At the r2SCAN on HSE06 geometries level, a complex of calcium incorporated on the zirconium sublattice and nitrogen incorporated on the oxygen sublattice in baddeleyite (zirconium oxide) (charge +2, spin 1/2, on the O site with 3 Zr at a mean 2.09 Å, about C1 symmetry, nucleus: Zr with 7 O at 2.04 to 2.49 Å, 3.41 Å from the atom with the most spin) shows a ⁹¹Zr nuclear quadrupole coupling constant (NQCC) of -43.9 MHz and a Voronoi spin population of the atom of 0.009 electrons.